Within rVV10, rhombohedral Bi4SSe3Te2 [No. 160] is found to have a directional harmonic mean hole mass ⟨1/m_h*⟩⁻¹ of 0.234 m₀.

trigonal KScS2 [No. 164] was studied in PBEsol, where its directional harmonic mean hole mass ⟨1/m_h*⟩⁻¹ equals 0.466 m₀, its arithmetic mean of the Voigt and Reuss shear moduli equals 30.92 GPa, its Young's modulus (Voigt–Reuss–Hill average) equals 77.46 GPa, its second-order elastic constant C11 equals 99.38 GPa and its second-order elastic constant C12 equals 32.76 GPa.